First-principles data

We ran PBEsol+D3(BJ) on Cs2KRbSe2 [P-4m2] (on the lattice of Cs2KRbTe2) and found that its calculated band gap is 1.60 eV.

We ran MS2 on orthorhombic AuBiOTe [Cmme, No. 67] (external pressure of 1.5 GPa) and found that its density of states within about 0.2 eV of the Fermi level is 0.021 states/eV per atom.

We ran AM05 on tetragonal AgZn$_2$InS$_4$ (silver zinc indium sulfide) [I-42m, No. 121] and found that its energy of formation is -0.56 eV/atom.

We ran hybrid DFT (HSE06) on tetragonal Sc$_2$Au$_2$CdCu intermetallic [I4/mmm, No. 139] and found that its lowest optical phonon at the zone centre (negative if imaginary) is 36.84 cm⁻¹.

We ran DFT (r2SCAN) on orthorhombic V$_3$Li intermetallic [Cmmm, No. 65] and found that its density of states within about 0.2 eV of the Fermi level is 0.952 states/eV per atom, its mean Fermi velocity is 3.140 10⁵ m/s, its Drude plasma energy (mean over directions) is 4.949 eV and its resistivity times mean free path, ρλ (mean over directions) is 8.040 10⁻¹⁶ Ω m².

When LaScAsTe [R3m] is calculated with LAK, the energy of formation is -1.50 eV/atom.

When orthorhombic Cu$_2$SiS$_2$Se [Imm2, No. 44] is calculated with TASK, the calculated band gap is 0.81 eV.

When LiNiBr4 [I-4] is calculated with DFT (LDA), the largest spin moment on one atom is 1.364 μB.

We ran DFT-PBEsol on tetragonal Nb$_3$Pd$_2$ intermetallic [I4/mmm, No. 139] ((001) plane strained biaxially by -3%) and found that its lowest optical phonon at the zone centre (negative if imaginary) is 87.04 cm⁻¹.

We ran DFT (r2SCAN) on monoclinic Al$_2$B$_2$AsP$_3$ [Pm, No. 6] and found that its volume is 16.3 Å³/atom.

When orthorhombic WMoRh$_2$ intermetallic [Cmmm, No. 65] is calculated with PET-OMAD-S (machine-learned potential), the shear modulus (Hill average) is 140.8 GPa, the Young's modulus (Hill average) is 359.2 GPa, the Poisson's ratio (Hill average) is 0.276, the longitudinal speed of sound in a polycrystal is 5.686 km/s, the transverse speed of sound in a polycrystal is 3.164 km/s and the elastic Debye temperature is 431.8 K.

When hexagonal Ta$_2$NiAl$_3$ intermetallic [P6$_3$/mmc, No. 194] (external pressure of 10 GPa) is calculated with DFT-PBEsol, the density of states within about 0.4 eV of the Fermi level is 0.418 states/eV per atom.

We ran DFT-PBEsol on tetragonal BaGaAlSe$_4$ (barium gallium aluminum selenide) [P4/nbm, No. 125] and found that its elastic constant C33 is 79.05 GPa, its elastic constant C44 is 15.60 GPa, its highest zone-centre vibration of the computed cell is 388.4 cm⁻¹, its Poisson's ratio (Hill average) is 0.268, its longitudinal speed of sound in a polycrystal is 3.358 km/s and its transverse speed of sound in a polycrystal is 1.891 km/s.

When tetragonal PbFI [P4/nmm, No. 129] is calculated with DFT-PBEsol, the energy of formation is -1.59 eV/atom.

When tetragonal SrRuIrSi$_2$ (strontium ruthenium iridium silicide) [I-4m2, No. 119] is calculated with DFT (r2SCAN), the energy of formation is -0.87 eV/atom.

When tetragonal Y$_2$LiSi$_2$ (yttrium lithium silicide) [P4/mbm, No. 127] is calculated with r2SCAN+rVV10, the energy of formation is -0.74 eV/atom.